When the reaction GeH4 → GeH3* + H* (dissociative adsorption) on adsorbate-free W(110) (slab model with a 1.13 nm² lateral cell) is calculated with r²SCAN+rVV10 (remark: other bonds change too), the zero-point vibrational energy (ZPVE) correction to the reaction energy of the product relative to the separated reactants is -0.04 eV.
When a Pca2_1 Hf₀.₅Zr₀.₅O₂ (100) slab in vacuum (6 cation layers) (spontaneous polarization along c, Hf/Zr/Hf/Zr plane sequence, top and bottom surfaces each with 2 HCl added per 26 Å²) is calculated with one-shot HSE06 on r²SCAN+rVV10 orbitals and geometries (remark: not checked against measurements; sensitive to the arrangement of H; the k-mesh can miss a band edge), the ionization potential of the positively poled surface is 8.40 eV, the ionisation energy at the polarisation's negative face is 8.63 eV, the P+ surface electron affinity is 3.73 eV, the electron affinity of the negative polar surface is 3.97 eV and the computed band gap (counting any surface states) is 4.66 eV.
When polar orthorhombic (Pca21) ZrO₂ with Ce on 18.8% of the cation sites (σ = 0, Zr₂₆Ce₆O₆₄ SQS (one configuration), monodomain, direction 1 = longest axis, direction 3 = +P defined from the fluorite structure) is calculated with DFT-r2SCAN (remark: not checked against measurements), the piezoelectric stress coefficient e33 is -1.34 C/m², the piezoelectric stress coefficient e31 is -1.37 C/m², the piezoelectric stress coefficient e32 is -1.62 C/m², the piezoelectric stress coefficient e15 is -0.16 C/m² and the piezoelectric stress coefficient e24 is 0.76 C/m².
When monoclinic P21/c HfO₂ with 6.25% cation-site Sr doping and 3.12% of O sites vacant for charge compensation (coherent with the (111) plane of the polar phase at 0% biaxial strain, in its own most stable orientation, one SQS supercell (Hf₃₀Sr₂O₆₂)) is calculated with r²SCAN+rVV10 (remark: the monoclinic phase is strongly distorted), the average Bader charge per Sr atom is 1.60 e, the average Bader charge per Hf atom is 2.72 e and the average Bader charge per O atom is -1.37 e.
We ran DFT-r2SCAN on Fe on C's site in 4H-SiC (P63mc) (on the 2a site with 4 Si neighbours at a mean 1.89 Å) and found that its local magnetic moment on the Fe atom in charge state +2, within its PAW sphere is 1.93 μ_B and its local magnetic moment on the Fe atom in charge state +1, within its PAW sphere is 1.19 μ_B.
When the gas-phase dissociative electron attachment e⁻ + Cu(acac)(NH3) → Cu(acac)⁻ + NH3 (acac: acetylacetonato) is calculated with B2GP-PLYP-D3(BJ)//ωB97X-D3(BJ) (remark: not checked against measurements), the thermochemical threshold at 0 K is 0.96 eV.
We ran rev-vdW-DF2 on the CH₃CHI adsorbate on Ru(0001) (remark: this method missed its lab check) and found that its ΔEf (vs. CH₄(g), HI(g), H₂(g)) is 1.88 eV.
When the reactant complex of the gas-phase abstraction Ir(MeCp)(chd) + NH2 → Ir(cyclo[CH2CHCHCHCHCH])(MeCp) + NH3 (doublet; chd: 1,3-cyclohexadiene) is calculated with ωB97X-D3(BJ), the ΔS with respect to the free reactants at 298 K and 1 bar is -140.8 J/(mol K), the Ir–N bond length (additional bond between the reactants) is 1.94 Å, the MBO of the extra Ir–N bond between the two reactants is 1.01, the Σq_Hirshfeld (atoms of reactant 1) is 0.12 e and the net spin population on the first reactant fragment is 0.70.
We ran r²SCAN+rVV10 on monoclinic (P21/c) HfO2 with Si on 3.12% of the cation sites (stress-free, one quasi-random Hf31SiO64 cell) (remark: not checked against measurements) and found that its bulk modulus (Voigt–Reuss–Hill average) is 191 GPa and its shear modulus (Voigt–Reuss–Hill average) is 96 GPa.
We ran PBEsol on r²SCAN+rVV10 geometries on a freestanding ZrO₂ membrane with (1̄01) faces and 8 cation layers, derived from the monoclinic P21/c polymorph (4 H₂O adsorbed on each surface per 35 Å² cell) (remark: not checked against measurements) and found that its E_rel w.r.t. monoclinic P21/c bulk and H₂O(g) at 0 K is -180.1 meV per cation.
When the SiCl₄ + bare rutile SnO₂(110) system (coverage 0.78 per nm², reacted: split into SiCl3 (on O and Sn) and Cl (on Sn), 1 Si-Cl bond opened) is calculated with ωB97M-V//r²SCAN+rVV10 (remark: not checked against measurements; depends on the slab's thickness; other products may be lower), the ΔE_ads, reactive, from the gas phase (exothermic < 0) is -3.08 eV.
We ran r²SCAN+rVV10 on wurtzite Al₀.₈₃Sc₀.₁₇N with charge-compensating vacancies on 2.08% of cation sites and 2.08% of N sites (zero pressure, one Al₃₉Sc₈N₄₇ SQS) and found that its effective coordination of Al atoms is 3.9, its mean bond length at Al sites is 1.892 Å, its effective coordination of Sc atoms is 3.9, its mean bond length at Sc sites is 2.072 Å, its effective coordination of N atoms is 3.8 and its mean bond length at N sites is 1.911 Å.
When the band of the Ge-H stretch of GeH bonded to three Si (one mode per cell) at the reacting site after the step AsH3(g) → AsH2* + H* (at neighbouring atoms of two dimers in one row (bare Ge and bare Ge)) on bare Si(001)-2×1 (computational cell 2.4 nm² in area) is calculated with rev-vdW-DF2 (remark: the product may have lower forms), the bond length averaged over the stretching bonds is 1.549 Å.
When triclinic IrTe₂ (#2) (r2SCAN-relaxed structure, a < b < c) is calculated with LAK + Boltzmann transport with a constant mean free path (remark: the same calculation in r2SCAN missed its lab check; without dispersion, so weakly bound layers or chains may lie too far apart; the mean Hall coefficient's sign depends on the scattering that is assumed; so anisotropic that a polycrystal's value can lie far from the mean), the nH(295 K) from the magnitude of the mean Hall coefficient is 1.96 ×10²² cm⁻³ and the μ_Hall/ℓ (T = 295 K, MFP ℓ in nm) is 1.09 cm²/Vs.
When a free-standing 4.98 nm thick (111) film of Pt (Fm-3m) (22 atomic layers, 300 K, current along [10-1]) is calculated with r²SCAN on rescaled PBEsol geometries (remark: not checked against measurements), the ballistic Landauer conductance per width is 115 G₀/nm, the ballistic conductance per unit cross-sectional area is 1.78 ×10¹⁵ S/m², the ballistic conductance per unit area normalised by its bulk value is 0.874 and the conductivity relative to bulk at the same constant relaxation time is 0.734.
We ran r²SCAN+rVV10 on polar orthorhombic (Pca21) HfO₂ with Zr on 50% of the cation sites (zero external stress, single Hf₁₆Zr₁₆O₆₄ SQS cell, concerted ferroelectric switching via tetragonal geometry) and found that its mean anion–cation relative displacement is 0.574 Å and its average dynamical charge per anion along the switching path is -1.96 e.
We ran B3LYP-D4/C-PCM on the first intermediate in the aqueous cleavage of the V-O bond of VO(OH)2-OVO(OH)2 (a cluster model of V2O5) by H2O2 (keeping its O-O bond) (3 further explicit waters, etchant at 1 mol/L, a path on which the metal first binds the new group; at this point: with the bond whole and a new group other than water on the metal) and found that its V–O distance to the leaving group is 1.917 Å.
We ran r²SCAN+rVV10 on a 180°-twisted (antiparallel) PtS₂ bilayer whose stacking slides from AbC AcB to AbC BaC (registry given bottom first, anions in caps) (remark: not checked against measurements) and found that its 2D elastic tensor component C11 of one layer is 96.4 N/m and its 2D elastic tensor component C12 of one layer is 26.7 N/m.
We ran r²SCAN+rVV10 on one Ir atom on free-standing monolayer InSe with one Se vacancy in the upper face (where it lands from below) and found that its QB(Ir) is -0.37 e, its Hirshfeld-partitioned spin magnetization on Ir is 0.50 μ_B, its total spin moment of the cell is 1 μ_B, its nearest-neighbour Ir–Se distance is 2.31 Å and its nearest-neighbour Ir–In distance is 2.53 Å.
When a Si–Si defect pair (SiGa–SiAs) in zinc-blende GaAs (trigonal C_3v center, charge q = 0) is calculated with RPBE at r²SCAN's lattice, the length of the defect's Si-Si bond from a single-k-point calculation in a supercell of 64 sites is 2.335 Å.
We ran ωB97M-V//ωB97X-D3(BJ) on removal of a neutral CO fragment from Ru(CO)₂(N₂)⁺ in vacuum to leave Ru(CO)(N₂)⁺ (remark: not checked against measurements; unsure, as CCSD(T) disagrees) and found that its dissociation energy (T = 0 K) is 1.78 eV.
We ran TASK on r²SCAN geometries on 3C-SiC (F-43m) with As on 1.56% of the Si sites (7.6×10²⁰ cm⁻³) (periodic array of neutral dopants, at the undoped r2SCAN lattice, no spin-orbit coupling) (remark: the same calculation in HSE06 missed its lab check) and found that its optical effective mass for the same electron doping modeled by a rigid Fermi-level shift in the undoped host is 0.322 m_e and its bare plasma frequency ωp of the pristine host under rigid-band n-type doping to the same carrier density is 1.80 eV.
We ran transition-state theory with Eckart tunneling on PBE0-D3(BJ)//ωB97X-D3(BJ) on the gas-phase abstraction Ru(dmbd)(CO)3 + NH2 → Ru(CH3C(CH2)C(CH2)CH2)(CO)3 + NH3 (dmbd: 2,3-dimethylbutadiene) (remark: not checked against measurements) and found that its log₁₀[k∞(100 °C)/(cm³ molec⁻¹ s⁻¹)] is -14.7, its log₁₀[k∞(200 °C)/(cm³ molec⁻¹ s⁻¹)] is -14.5, its log₁₀[k∞(300 °C)/(cm³ molec⁻¹ s⁻¹)] is -14.3 and its log₁₀[k∞(400 °C)/(cm³ molec⁻¹ s⁻¹)] is -14.1.
We ran ωB97X-D3(BJ) on the homogeneous gas-phase silylation step RhH(CO)₄ + Si₂H₆ → Rh(SiH₃)(CO)₄ + SiH₄ and found that its distance between the Rh and H atoms of the reacting bond in the first reactant is 1.58 Å, its BO_Mayer(Rh–H) of the reacting bond in reactant 1 is 0.78, its Rh Hirshfeld charge (first reactant) is 0.16 e, its Si–Si distance of the second reactant's reacting bond is 2.33 Å, its Mayer bond order of the reactive silicon–silicon bond in reactant 2 is 0.95 and its partial atomic charge (Hirshfeld) on the reacting silicon of the second reactant is 0.2 e.
When C2/m β-Ga₂O₃ with 8.33% W-for-Ga substitution (3.2×10²¹ dopants per cm³) (uncharged dopants in a regular array, each next to 6 oxygen atoms, r2SCAN lattice as before doping, mirror-only site symmetry, SOC ignored) is calculated with HSE06 on r²SCAN geometries (remark: not checked against measurements), the Ω_cell × rms electron–dopant matrix element Mkk′ for k and k′ 0.87 Å⁻¹ apart at 1.74 eV from the band edge is 20 eV Å³.
We ran PBEsol on r²SCAN+rVV10 geometries on a Pca2_1 HfO₂ (011) slab in vacuum (8 cation layers) (polar axis along c, 5 H₂O adsorbed on each surface per 37 Å² cell) (remark: not checked against measurements; includes the effect of the field from its faces' net charge) and found that its slab energy in excess of the bulk crystal and free H₂O at 0 K, divided by the total area of both surfaces is -0.742 J m-2 and its E_rel w.r.t. monoclinic P21/c bulk and H₂O(g) at 0 K is -155.0 meV per cation.
When an I atom (in I3Si; bonded to Si) of reacted SiI4 (split into I3Si (on Al and O) and I (on Al)) on bare α-Al2O3(0001) (coverage 0.73 per nm²) is calculated with HSE06 ΔSCF on r²SCAN+rVV10 geometries (remark: its lab check passed, but had no case like this; other products may be lower), the I 3d5/2 binding energy (referenced to the vacuum level of the adsorbate-free surface, calibrated to one measured line) is 625.79 eV.
We ran ωB97M-V//ωB97X-D3(BJ) on gaseous RuO2(OH) (name: hydroxodioxoruthenium) (remark: not checked against measurements; the double hybrid and the other functionals disagree) and found that its ionisation energy (vertical) is 10.50 eV.
When one Sn atom on a freestanding ML h-BN membrane with a single N-site vacancy (V_N) (adsorbed from above) is calculated with r²SCAN+rVV10 (remark: this method missed its lab check), the vertical displacement from the sheet midplane, upward positive is 2.01 Å.
We ran B2GP-PLYP-D3(BJ)//ωB97X-D3(BJ) on the gas-phase dissociative ionization e⁻ + WO2(NMe2) → WO(NMe2) + O⁺ + 2 e⁻ (remark: not checked against measurements) and found that its thermochemical threshold at 0 K is 21.38 eV.
When the reaction Mo(cht)(CO)3 → Mo(cht)(CO)2* + CO* (Mo(cht)(CO)3 = tricarbonyl(cycloheptatriene)molybdenum) at a full inhibitor layer of butylphosphonic acid (bound by BuPO3H2 → PC4H10O3* + ½ H2; 5.6 per nm²), less one molecule per cell, on bare TiN(100) (1.78 nm² cell, gas at 10 Pa) is calculated with transition-state theory on optB88-vdW//r²SCAN+rVV10 (remark: not checked against measurements; a surface atom is drawn up, over an unknown barrier; from a constrained structure, not a true saddle; its electronic state is in doubt; with estimated vibrations), the base-10 logarithm of the unimolecular rate constant from the adsorbed state in s⁻¹ at 250 °C is -70.3.
We ran DFT-r2SCAN on a Zn atom (bonded to 5 O at 2.02 to 2.33 Å) in amorphous indium gallium zinc oxide with an atomic ratio of In:Ga:Zn = 1:1:4 (quenched structure 1, no defects) (remark: such values missed their lab check; a learned potential made the glass) and found that its electric quadrupole interaction constant C_Q(⁶⁷Zn) is 8.1 MHz and its η (EFG) is 0.29.